{"compound": "K₂Ag₂ZrTe₄", "space_group": "C222, No. 21", "system": "Nb_Zr, 1-in-4 replacement", "method": "r2SCAN+rVV10", "calculated maximum bandgap in the neighbourhood of the Fermi energy [eV]": 0.886, "calculated occupied-unoccupied gap [eV]": 0.303}
{"compound": "MgZnSnO4", "space_group": "Cm", "system": "S substituting for O (site 5 of 6), 1 in 16", "method": "HSE06", "remark": "doubtful", "calculated maximum bandgap in the neighbourhood of the Fermi energy [eV]": 1.287}
{"compound": "ZrSn₄S₂Se₈", "space_group": "P3m1, No. 156", "system": "P_Se (site 5 of 8), 1-in-24 replacement", "method": "r2SCAN+D3(BJ)", "calculated maximum bandgap in the neighbourhood of the Fermi energy [eV]": 0.215, "calculated occupied-unoccupied gap [eV]": 0.215}
{"compound": "stannite-type Cu₂HgSiTe₄", "system": "Nb_Cu, 1-in-8 replacement", "method": "AK13", "remark": "doubtful: the moment doesn't fit the electron count, so bands are partly filled on this k-mesh", "calculated maximum bandgap in the neighbourhood of the Fermi energy [eV]": 0.319, "calculated occupied-unoccupied gap [eV]": 0.000}
{"compound": "Au₃NbTe₄", "space_group": "P4̄3m, No. 215", "system": "Pb_Au, 1-in-12 replacement", "method": "HSE06", "calculated maximum bandgap in the neighbourhood of the Fermi energy [eV]": 1.050, "calculated occupied-unoccupied gap [eV]": 0.000}
{"compound": "Cd₂HgSSe₂", "space_group": "P3m1, No. 156", "method": "r2SCAN", "calculated maximum bandgap in the neighbourhood of the Fermi energy [eV]": 0.385, "calculated occupied-unoccupied gap [eV]": 0.385}
{"compound": "YbCd₂Sb₂", "space_group": "P3̄m1, No. 164", "method": "r2SCANh", "remark": "4f levels left out", "calculated maximum bandgap in the neighbourhood of the Fermi energy [eV]": 0.909, "calculated occupied-unoccupied gap [eV]": 0.909}
{"compound": "gallium(III) selenide", "space_group": "C2/m, No. 12", "system": "Seᵢ[0], 30 atoms/cell", "method": "HSE06+D3(BJ)", "calculated maximum bandgap in the neighbourhood of the Fermi energy [eV]": 0.986, "calculated occupied-unoccupied gap [eV]": 0.986, "measured": "undoped Ga2Se3 (β, Cc): band gap 2.04 eV (77 K, indirect, electroabsorption)"}